* stannite Ag2ZnSiSe4 (I-42m, tetragonal), -1% equibiaxial strain in (001): r2SCAN volume per atom 23.9 A^3/atom